HSE gives a sheet of HfZrSn2Se8 a VBM depth below vacuum of 6.40 eV. PET-MAD-S 1.6+D3(BJ) (machine-learned potential) predicts that a sheet of WSTe (in-plane strain: +0.5%, biaxial) has a strain energy per atom of 0.761 meV/atom and a mean in-plane 2D stress (positive = tensile) of 0.744 N/m. HSE gives CrNbS4 in Cmmm, orthorhombic (opposite spins on successive (110) layers) a magnetic moment per atom of 0.00 μ_B/atom. GGA-PBEsol gives MoNi in P4/mmm (+1.6% biaxial strain in the (001) plane, other dimensions held) a DOS within ~0.2 eV of EF of 1.075 states/eV per atom, a mean Fermi velocity ⟨vF⟩ of 3.857 10⁵ m/s, a strain energy per atom of 10.61 meV/atom and an average in-plane stress (tensile positive) of 8.562 GPa. PET-MAD-S 1.6 (machine-learned potential) predicts that Cs2CdPbBr6 in P4/mmm, tetragonal (ε_biax = -1.5% in the (100) plane) has an atomic volume of 37.1 Å³ per atom. GGA-PBEsol predicts that InGa2P2As in Imm2 (+1.2% uniaxial strain along [100]) has an atomic volume of 22.7 Å³ per atom. GGA-PBEsol predicts that PtPdGeSi in Pmn21, orthorhombic (fixed PtNiGeSi cell) has a mean NN distance of 2.426 angstrom and an average of the 10 shortest interatomic distances from the Pd site of 2.616 angstrom. PET-OMat-S (machine-learned potential) predicts that Mg2CdCu3O6 in P3m1 (remark: without LO-TO splitting) has a highest-frequency Γ mode without LO–TO splitting of 497 cm^-1. GGA-PBE gives Ga3Al in I4/mmm (at 4 GPa) a lowest ω_opt(Γ) (< 0 if imaginary) of 93.36 cm^-1. revPBE predicts that rock-salt scandium bismuthide in Fm-3m, cubic has an atomic volume of 28.0 Å³ per atom. GGA-PBEsol predicts that Fe3PtNi4 in R-3m, rhombohedral (ε_biax = +0.75% in the (0001) plane) has an atomic volume of 11.5 Å³ per atom. r²SCAN gives cadmium gallate (CdGa2O4) in I-4, tetragonal (P = 4 GPa) a direction-averaged hole mass mh (harmonic mean) of 0.851 mₑ. LDA predicts that TaNb2P3 in P-6m2, hexagonal has a DOS within ~0.2 eV of EF of 0.218 states/eV per atom. GGA-PBEsol predicts that K2BiSbO6 in R3, rhombohedral (ε_biax = -4.5% in the (10-10) plane) has a strain energy per atom of 21.87 meV/atom and an average in-plane stress (tensile positive) of -4.783 GPa. rev-vdW-DF2 gives VWS2Se2 in P3m1, trigonal (fixed NbWS2Se2 cell) a magnetic moment per atom of 0.13 μ_B/atom. r²SCAN+rVV10 gives Ge2HfTiO6 in Fm-3m a calculated electronic band gap of 2.03 eV.